Simulation summary

compound & space group & theory & density [g/cm³] & energy above competing phases [meV/atom] & cohesive energy [eV/atom] & states at Fermi level [per eV per atom] \\
\hline
AuTiW₂ & P4₂/mmc, No. 131 & r2SCAN & 15.79 & 368 & 5.89 & 1.00 \\